Calculated properties

compound  symmetry  system  method  remark  result
NaGa₃SnP₄  P3m1  temperature: 300  r2SCAN+rVV10  -  largest principal value of the r2SCAN BTE lattice thermal conductivity tensor at room temperature 12.42 W/(m K); r2SCAN-BTE orientationally averaged lattice thermal conductivity at room temperature in the isotopically pure limit 9.34 W/(m K); Γ_4ph/Γ_total of heat-carrying phonons at room temperature (r2SCAN, BTE) 13.4 %; Λ50 at room temperature (phonon BTE, r2SCAN) 41.2 nm; κL along a at room temperature (BTE, r2SCAN) 12.42 W/(m K); κL along b at room temperature (r2SCAN, phonon BTE) 12.42 W/(m K)
ZnAl₂GeSb₄  I4̄2m  temperature: 300  r2SCAN+rVV10  -  largest principal value of the r2SCAN BTE lattice thermal conductivity tensor at room temperature 26.70 W/(m K); r2SCAN-BTE orientationally averaged lattice thermal conductivity at room temperature in the isotopically pure limit 27.05 W/(m K); Γ_4ph/Γ_total of heat-carrying phonons at room temperature (r2SCAN, BTE) 15.1 %; Λ50 at room temperature (phonon BTE, r2SCAN) 799.4 nm; κL along a at room temperature (BTE, r2SCAN) 26.70 W/(m K); κL along b at room temperature (r2SCAN, phonon BTE) 26.70 W/(m K)
CuCdAuSiTe4  Pc  -  r2SCAN+rVV10  -  largest principal value of the r2SCAN BTE lattice thermal conductivity tensor at room temperature 0.56 W/(m K)
La₂SiO₅  P2₁/c  -  r2SCAN  -  largest principal value of the r2SCAN BTE lattice thermal conductivity tensor at room temperature 3.63 W/(m K)
BaSr₃Zn₄Sn₁₉  R3m  -  r2SCAN+rVV10  -  largest principal value of the r2SCAN BTE lattice thermal conductivity tensor at room temperature 0.31 W/(m K)
cubic ZnIn₂S₄  -  temperature: 300, grain: 20  r2SCAN+rVV10  -  largest principal value of the r2SCAN BTE lattice thermal conductivity tensor at room temperature 7.24 W/(m K); r2SCAN-BTE orientationally averaged lattice thermal conductivity at room temperature in the isotopically pure limit 7.28 W/(m K); Γ_4ph/Γ_total of heat-carrying phonons at room temperature (r2SCAN, BTE) 9.8 %; Λ50 at room temperature (phonon BTE, r2SCAN) 163.0 nm; κL along a at room temperature (BTE, r2SCAN) 7.24 W/(m K); κL along b at room temperature (r2SCAN, phonon BTE) 7.24 W/(m K)
Be₂PN₃  Cmc2₁  temperature: 300  r2SCAN+rVV10  -  largest principal value of the r2SCAN BTE lattice thermal conductivity tensor at room temperature 144.86 W/(m K); r2SCAN-BTE orientationally averaged lattice thermal conductivity at room temperature in the isotopically pure limit 122.57 W/(m K); Γ_4ph/Γ_total of heat-carrying phonons at room temperature (r2SCAN, BTE) 2.7 %; Λ50 at room temperature (phonon BTE, r2SCAN) 142.9 nm; κL along a at room temperature (BTE, r2SCAN) 102.29 W/(m K); κL along b at room temperature (r2SCAN, phonon BTE) 119.88 W/(m K)
Be3GeP2S2  P-4m2  temperature: 300  r2SCAN  -  largest principal value of the r2SCAN BTE lattice thermal conductivity tensor at room temperature 67.93 W/(m K); r2SCAN-BTE orientationally averaged lattice thermal conductivity at room temperature in the isotopically pure limit 59.76 W/(m K); Γ_4ph/Γ_total of heat-carrying phonons at room temperature (r2SCAN, BTE) 4.1 %; Λ50 at room temperature (phonon BTE, r2SCAN) 135.3 nm; κL along a at room temperature (BTE, r2SCAN) 67.93 W/(m K); κL along b at room temperature (r2SCAN, phonon BTE) 67.93 W/(m K)
CuBe₃AlO₅  P6₃mc  -  r2SCAN  -  largest principal value of the r2SCAN BTE lattice thermal conductivity tensor at room temperature 109.53 W/(m K); κ_lat/α_linear (r2SCAN, 300 K) 17.08 MW/m
TaBO4  I41/amd  temperature: 300  r2SCAN  -  largest principal value of the r2SCAN BTE lattice thermal conductivity tensor at room temperature 51.80 W/(m K); r2SCAN-BTE orientationally averaged lattice thermal conductivity at room temperature in the isotopically pure limit 46.16 W/(m K); Γ_4ph/Γ_total of heat-carrying phonons at room temperature (r2SCAN, BTE) 2.5 %; Λ50 at room temperature (phonon BTE, r2SCAN) 186.5 nm; κL along a at room temperature (BTE, r2SCAN) 43.10 W/(m K); κL along b at room temperature (r2SCAN, phonon BTE) 43.10 W/(m K)
cristobalite-type BAsO₄  I4̄  temperature: 300, grain: 20  r2SCAN  -  largest principal value of the r2SCAN BTE lattice thermal conductivity tensor at room temperature 44.63 W/(m K); r2SCAN-BTE orientationally averaged lattice thermal conductivity at room temperature in the isotopically pure limit 42.35 W/(m K); Γ_4ph/Γ_total of heat-carrying phonons at room temperature (r2SCAN, BTE) 11.1 %; Λ50 at room temperature (phonon BTE, r2SCAN) 81.2 nm; κL along a at room temperature (BTE, r2SCAN) 44.63 W/(m K); κL along b at room temperature (r2SCAN, phonon BTE) 44.63 W/(m K)
CsTlAg₂Mn₆Te₈  Pmc2₁  temperature: 300  r2SCAN+rVV10  without scattering by spins  largest principal value of the r2SCAN BTE lattice thermal conductivity tensor at room temperature 0.43 W/(m K); r2SCAN-BTE orientationally averaged lattice thermal conductivity at room temperature in the isotopically pure limit 0.33 W/(m K); κL along a at room temperature (BTE, r2SCAN) 0.15 W/(m K); κL along b at room temperature (r2SCAN, phonon BTE) 0.43 W/(m K); c-axis phonon thermal conductivity κph at room temperature (Boltzmann transport equation, r²SCAN meta-GGA) 0.41 W/(m K)
ZnGeN₂  I4̄2d  temperature: 300, grain: 20  r2SCAN  -  largest principal value of the r2SCAN BTE lattice thermal conductivity tensor at room temperature 69.26 W/(m K); r2SCAN-BTE orientationally averaged lattice thermal conductivity at room temperature in the isotopically pure limit 70.04 W/(m K); Γ_4ph/Γ_total of heat-carrying phonons at room temperature (r2SCAN, BTE) 3.6 %; Λ50 at room temperature (phonon BTE, r2SCAN) 318.8 nm; κL along a at room temperature (BTE, r2SCAN) 61.54 W/(m K); κL along b at room temperature (r2SCAN, phonon BTE) 61.54 W/(m K)
K₂ZnSiS₄  C2/c  temperature: 300  r2SCAN  -  largest principal value of the r2SCAN BTE lattice thermal conductivity tensor at room temperature 1.36 W/(m K); r2SCAN-BTE orientationally averaged lattice thermal conductivity at room temperature in the isotopically pure limit 0.76 W/(m K); Γ_4ph/Γ_total of heat-carrying phonons at room temperature (r2SCAN, BTE) 21.0 %; Λ50 at room temperature (phonon BTE, r2SCAN) 3.0 nm; κL along a at room temperature (BTE, r2SCAN) 0.37 W/(m K); κL along b at room temperature (r2SCAN, phonon BTE) 1.36 W/(m K)
CaPb₄Se₅  R3̄m  -  r2SCAN+rVV10  -  largest principal value of the r2SCAN BTE lattice thermal conductivity tensor at room temperature 1.11 W/(m K)
Ag₂PdO₃  P6₃cm  -  r2SCAN  -  largest principal value of the r2SCAN BTE lattice thermal conductivity tensor at room temperature 3.37 W/(m K)
LaAcAl₂O₆  Fm3̄m  temperature: 300  r2SCAN  -  largest principal value of the r2SCAN BTE lattice thermal conductivity tensor at room temperature 8.87 W/(m K); r2SCAN-BTE orientationally averaged lattice thermal conductivity at room temperature in the isotopically pure limit 8.87 W/(m K); Γ_4ph/Γ_total of heat-carrying phonons at room temperature (r2SCAN, BTE) 16.0 %; Λ50 at room temperature (phonon BTE, r2SCAN) 4.4 nm; κL along a at room temperature (BTE, r2SCAN) 8.87 W/(m K); κL along b at room temperature (r2SCAN, phonon BTE) 8.87 W/(m K)
GeSiTe₃  P3̄  temperature: 300  r2SCAN+rVV10  -  largest principal value of the r2SCAN BTE lattice thermal conductivity tensor at room temperature 1.09 W/(m K); r2SCAN-BTE orientationally averaged lattice thermal conductivity at room temperature in the isotopically pure limit 0.97 W/(m K); Γ_4ph/Γ_total of heat-carrying phonons at room temperature (r2SCAN, BTE) 20.4 %; Λ50 at room temperature (phonon BTE, r2SCAN) 11.6 nm; κL along a at room temperature (BTE, r2SCAN) 1.09 W/(m K); κL along b at room temperature (r2SCAN, phonon BTE) 1.09 W/(m K)
ZnGa2SnP4  I-4  temperature: 300, grain: 20  r2SCAN  -  largest principal value of the r2SCAN BTE lattice thermal conductivity tensor at room temperature 48.41 W/(m K); r2SCAN-BTE orientationally averaged lattice thermal conductivity at room temperature in the isotopically pure limit 54.08 W/(m K); Γ_4ph/Γ_total of heat-carrying phonons at room temperature (r2SCAN, BTE) 11.8 %; Λ50 at room temperature (phonon BTE, r2SCAN) 506.4 nm; κL along a at room temperature (BTE, r2SCAN) 48.41 W/(m K); κL along b at room temperature (r2SCAN, phonon BTE) 48.41 W/(m K)
GaAl4N5  Imm2  temperature: 300, grain: 20  r2SCAN  -  largest principal value of the r2SCAN BTE lattice thermal conductivity tensor at room temperature 146.95 W/(m K); r2SCAN-BTE orientationally averaged lattice thermal conductivity at room temperature in the isotopically pure limit 115.01 W/(m K); Γ_4ph/Γ_total of heat-carrying phonons at room temperature (r2SCAN, BTE) 1.5 %; Λ50 at room temperature (phonon BTE, r2SCAN) 232.2 nm; κL along a at room temperature (BTE, r2SCAN) 146.95 W/(m K); κL along b at room temperature (r2SCAN, phonon BTE) 76.82 W/(m K)
Cs2AgNbTe4  P-1  temperature: 300  r2SCAN+rVV10  -  largest principal value of the r2SCAN BTE lattice thermal conductivity tensor at room temperature 0.30 W/(m K); r2SCAN-BTE orientationally averaged lattice thermal conductivity at room temperature in the isotopically pure limit 0.28 W/(m K); Γ_4ph/Γ_total of heat-carrying phonons at room temperature (r2SCAN, BTE) 17.4 %; Λ50 at room temperature (phonon BTE, r2SCAN) 10.3 nm; κL along a at room temperature (BTE, r2SCAN) 0.27 W/(m K); κL along b at room temperature (r2SCAN, phonon BTE) 0.28 W/(m K)
CaTh₂CuAs₃Te  C2  temperature: 300  r2SCAN  -  largest principal value of the r2SCAN BTE lattice thermal conductivity tensor at room temperature 1.34 W/(m K); r2SCAN-BTE orientationally averaged lattice thermal conductivity at room temperature in the isotopically pure limit 1.23 W/(m K); Γ_4ph/Γ_total of heat-carrying phonons at room temperature (r2SCAN, BTE) 5.5 %; Λ50 at room temperature (phonon BTE, r2SCAN) 28.2 nm; κL along a at room temperature (BTE, r2SCAN) 1.33 W/(m K); κL along b at room temperature (r2SCAN, phonon BTE) 1.28 W/(m K)
Ba₂CdTe₃  Pnma  temperature: 300  r2SCAN+rVV10  -  largest principal value of the r2SCAN BTE lattice thermal conductivity tensor at room temperature 1.37 W/(m K); r2SCAN-BTE orientationally averaged lattice thermal conductivity at room temperature in the isotopically pure limit 1.03 W/(m K); Γ_4ph/Γ_total of heat-carrying phonons at room temperature (r2SCAN, BTE) 9.0 %; Λ50 at room temperature (phonon BTE, r2SCAN) 17.4 nm; κL along a at room temperature (BTE, r2SCAN) 0.93 W/(m K); κL along b at room temperature (r2SCAN, phonon BTE) 1.37 W/(m K)
Al₄GeSe₃S  P1  temperature: 300  r2SCAN+rVV10  -  largest principal value of the r2SCAN BTE lattice thermal conductivity tensor at room temperature 15.77 W/(m K); r2SCAN-BTE orientationally averaged lattice thermal conductivity at room temperature in the isotopically pure limit 15.19 W/(m K); Γ_4ph/Γ_total of heat-carrying phonons at room temperature (r2SCAN, BTE) 6.3 %; Λ50 at room temperature (phonon BTE, r2SCAN) 186.9 nm; κL along a at room temperature (BTE, r2SCAN) 14.46 W/(m K); κL along b at room temperature (r2SCAN, phonon BTE) 15.64 W/(m K)